formula, space group, system, functional, bond length H-V (at the defect) [Å]
4H-SiC, P63mc, "vanadium (V, which isn't a vacancy) on Si's site next to interstitial H, 4H polytype, charge -1, nearly C3v symmetry", RPBE at r²SCAN's lattice, 1.684